Simulation summary

Compound	Symmetry	Functional	Remark	Mixing energy relative to VRhZn and VRhIn in the P4/nmm structure [meV atom⁻¹]
tetragonal V4Rh4ZnIn3	I4mm, No. 107	PET-MAD-S 1.6 (machine-learned potential)	doubtful: the cell and its end members may not have kept one structure	2.831